Task: estimate the PBE+D3(BJ) result for GaTaTe4 (space group P2/m).
Answer: average distance from the Ta site to its 6 nearest neighbors 2.779 Å

Q: What does PBE give for Sr2HfTaO6 (space group C2/m)?
A: The average distance from the Ta site to its 6 nearest neighbors is 2.034 Å.